DFT results

With SevenNet-0 (machine-learned potential), we obtain for MgCdZn2O4 in R3m an energy of formation of -1.6 eV/atom. Calculations on TaMoSe4 (tantalum molybdenum selenide) in P-3m1, trigonal with PBE+D3(BJ) yield an energy of formation of -0.7 eV/atom. With MACE-MPA-0+D3(BJ) (machine-learned potential), we obtain for Y2ZnZrO6 in P21/c an energy of formation of -3.2 eV/atom. With rev-vdW-DF2, we obtain for TiPtSe4 (titanium platinum selenide) in P-3m1, trigonal an energy of formation of -0.7 eV/atom. With MACE-MPA-0 (machine-learned potential), we obtain for SbP2 in P21/m (remark: doubtful: it includes the strain energy of another functional's geometry) an energy of formation of 0.2 eV/atom. Calculations on the Zr-Ag-Ga compound Zr6AgGa2 in P-62m, hexagonal with SevenNet-0 (machine-learned potential) yield an energy of formation of -0.2 eV/atom. Calculations on Ru5Pt3Ni2 in P2/m with DFT-LDA (remark: doubtful) yield an energy of formation of 0.1 eV/atom. With MS2, we obtain for Pb4C3Ge in Amm2, orthorhombic (remark: doubtful: it includes the strain energy of another functional's geometry) an energy of formation of 1.3 eV/atom. With SevenNet-l3i5 (machine-learned potential), we obtain for ScVSi2S2 in P4mm an energy of formation of -0.8 eV/atom. Calculations on Hf2Si2SO7 in Cm with DFT (PBE) yield an energy of formation of -2.7 eV/atom. In the lab, CdS (α, wurtzite, P63mc) shows a formation enthalpy of -34.5 kcal/mol (298 K). With PBE+D3(BJ), we obtain for NaCl-type cadmium sulphide (NaCl-type starting structure) an energy of formation of -0.6 eV/atom. Calculations on TaWMo2C4 (tantalum tungsten molybdenum carbide) in P-6m2, hexagonal with SevenNet-l3i5 (machine-learned potential) yield an energy of formation of 0.0 eV/atom. With DFT-LDA, we obtain for ordered W0.25Mo0.75Te2 in P-6m2, hexagonal (remark: doubtful: it includes the strain energy of another functional's geometry) an energy of formation of -0.2 eV/atom. With PBE+D3(BJ), we obtain for Na2CuBr3 (sodium copper bromide) in P-3m1, trigonal an energy of formation of -1.3 eV/atom. Calculations on TiPbCSn in P3m1, trigonal with SevenNet-0 (machine-learned potential) yield an energy of formation of 0.7 eV/atom. With DFT (PBE), we obtain for Na2YAuI6 in Fm-3m an energy of formation of -1.0 eV/atom.